Simulation summary

We ran DFT (r2SCAN) on scheelite-type zirconium orthogermanate and found that its hole self-trapping energy is 0.47 eV and its depth of the self-trapped hole's level is 1.49 eV.

When CuFMgO4S (P-1) is calculated with DFT (r2SCAN), the hole self-trapping energy is 1.25 eV and the depth of the self-trapped hole's level is 2.67 eV.

When F6N3P3 (Pnma) is calculated with r2SCAN+rVV10, the hole self-trapping energy is 0.75 eV and the depth of the self-trapped hole's level is 1.81 eV.

We ran r2SCAN+rVV10 on KNaSb(AsF6)F4 (P1) and found that its hole self-trapping energy is 1.70 eV and its depth of the self-trapped hole's level is 3.45 eV.

We ran DFT (r2SCAN) on Li2TcO3F3 (P31m) and found that its hole self-trapping energy is 0.81 eV and its depth of the self-trapped hole's level is 2.06 eV.

When Sr4Ca6(O2)(PO4)6 (P-3) is calculated with DFT (r2SCAN), the hole self-trapping energy is 1.68 eV and the depth of the self-trapped hole's level is 3.25 eV.

When gahnite (zinc aluminate) is calculated with DFT (r2SCAN), the hole self-trapping energy is 0.22 eV and the depth of the self-trapped hole's level is 1.00 eV.

When Na3AgMg4(PO4)4·4H2O (P1) is calculated with DFT (r2SCAN), the hole self-trapping energy is 1.35 eV and the depth of the self-trapped hole's level is 2.82 eV.

We ran DFT (r2SCAN) on rubidium fluoride (P63/mmc) and found that its hole self-trapping energy is 1.25 eV, its depth of the self-trapped hole's level is 4.36 eV and its hole hopping barrier is 0.26 eV.

We ran DFT (r2SCAN) on HK3MoO5 (Pnma) and found that its hole self-trapping energy is 1.04 eV, its depth of the self-trapped hole's level is 2.17 eV and its depth of the level of a hole self-trapped on O is 2.17 eV.

When Al4MgO8Zn (F-43m) is calculated with DFT (r2SCAN), the hole self-trapping energy is 0.45 eV and the depth of the self-trapped hole's level is 1.05 eV.

We ran DFT (r2SCAN) on BO4Pa (I41/amd) and found that its hole self-trapping energy is 0.27 eV and its depth of the self-trapped hole's level is 1.10 eV.

When Cl2Cs3I (P4/mmm) is calculated with r2SCAN+rVV10, the hole self-trapping energy is 0.53 eV, the depth of the self-trapped hole's level is 1.56 eV and the hole hopping barrier is 0.07 eV.

When Ca16Hf15O48Te (P1) is calculated with DFT (r2SCAN), the hole self-trapping energy is 1.15 eV and the depth of the self-trapped hole's level is 2.38 eV.

When H3NaO4Ti (R-3) is calculated with r2SCAN+rVV10, the hole self-trapping energy is 1.13 eV, the depth of the self-trapped hole's level is 2.76 eV and the depth of the level of a hole self-trapped on O is 2.76 eV.

When cuprous hexafluorophosphate (R-3) is calculated with r2SCAN+rVV10, the hole self-trapping energy is 1.24 eV and the depth of the self-trapped hole's level is 2.43 eV.